First-principles data

We ran r2SCAN-D4//ωB97X-D3(BJ) on the gas-phase reaction Al(CH3CH(CH3)O)(CH3)2 + Si(NH2)(OSiH3)3 → Al(NHSi(OSiH3)3)(CH3)2 + CH3CH(CH3)OH (second reactant: a molecular model of an amino group on oxide; surface modeled: silicon oxynitride) (remark: not checked against measurements; the pair has a much lower bound form, so the molecule may stay on the site instead; the new group bends back onto the metal, which a surface may not allow) and found that its reaction enthalpy at 298 K is 16.1 kJ/mol. When the gas-phase oxidative addition Ir(C2H4)Cp + CH4 → IrH(C2H4)(CH3)Cp is calculated with r2SCAN-D4//ωB97X-D3(BJ) (remark: the same calculation in ωB97M-V missed its lab check on transition metals' reaction enthalpies), the reaction enthalpy at 298 K is -102.4 kJ/mol. When the gas-phase reaction between WO$_{2}$Cl$_{2}$ and GeH$_{2}$ yielding the insertion product WO$_{2}$(GeH$_{2}$Cl)Cl is calculated with PBE0-D3(BJ)//ωB97X-D3(BJ) (remark: the same calculation in ωB97M-V missed its lab check on transition metals' reaction enthalpies), the reaction enthalpy at 298 K is -137.9 kJ/mol. When the gas-phase oxygen atom transfer reaction IrCl3 + N2O → IrOCl3 + N2 is calculated with ωB97M-V//ωB97X-D3(BJ) (remark: this method missed its lab check on transition metals' reaction enthalpies; strong spin-orbit coupling is left out), the reaction enthalpy at 298 K is -197.1 kJ/mol, the Gibbs energy of reaction at 100 °C and 1 bar is -189.1 kJ/mol, the Gibbs energy of reaction at 200 °C and 1 bar is -187.0 kJ/mol, the Gibbs energy of reaction at 300 °C and 1 bar is -185.0 kJ/mol and the Gibbs energy of reaction at 400 °C and 1 bar is -183.0 kJ/mol. When the gas-phase oxidative addition RhCp(CO) + PH3 → RhH(PH2)Cp(CO) is calculated with ωB97M-V//ωB97X-D3(BJ) (remark: this method missed its lab check on transition metals' reaction enthalpies), the reaction enthalpy at 298 K is -165.2 kJ/mol, the Gibbs energy of reaction at 100 °C and 1 bar is -105.2 kJ/mol, the Gibbs energy of reaction at 200 °C and 1 bar is -89.0 kJ/mol, the Gibbs energy of reaction at 300 °C and 1 bar is -73.0 kJ/mol and the Gibbs energy of reaction at 400 °C and 1 bar is -57.1 kJ/mol. We ran PW6B95-D3(BJ)//ωB97X-D3(BJ) on the abstraction SiHCl$_{3}$(g) + F(g) → SiCl$_{3}$(g) + HF(g) and found that its reaction enthalpy at 298 K is -182.4 kJ/mol. When NiCl$_{2}$ + Si$_{2}$Cl$_{6}$ → Ni(SiCl$_{3}$)Cl + SiCl$_{4}$ (silylation, gas phase) is calculated with r2SCAN-D4//ωB97X-D3(BJ) (remark: not checked against measurements; an atom bridges the metal and another atom in the product), the reaction enthalpy at 298 K is -11.1 kJ/mol. We ran PBE0-D3(BJ)//ωB97X-D3(BJ) on the gas-phase ligand exchange Cu(P(CH3)3)(acac) + SiH3N(CH3)2 → Cu(N(CH3)2)(P(CH3)3) + SiH3OC(CH3)(CHC(CH3)(O)) (acac: acetylacetonate) (remark: not checked against measurements) and found that its reaction enthalpy at 298 K is 120.6 kJ/mol.